Computed values

the gas-phase reaction Si(CH3)3(N(C(CH3)(NCH3))(CH3)) → Si(CH2)(CH3)(N(C(CH3)(NCH3))(CH3)) + CH4 by RPBE//PBE0-D3(BJ) (remark: the same calculation in ωB97M-V missed its lab check on main-group barriers) => enthalpy of activation at 298 K for a single step 292.0 kJ/mol